Computed values

I41/amd TiO₂ (anatase) as a freestanding (100) slab 8 cation layers thick, (2×1) surface cell of 72 Å², 10 H₂O adsorbed per side
functional: one-shot HSE06 on r2SCAN+rVV10 orbitals and geometries
remark: not checked against measurements; these methods wrongly put other TiO2 phases below rutile
E_rel (refs. bulk P42/mnm rutile and free H₂O, 0 K): -293.5 meV per cation
ΔE_bulk of the parent crystal vs. rutile (P42/mnm): -90.5 meV per cation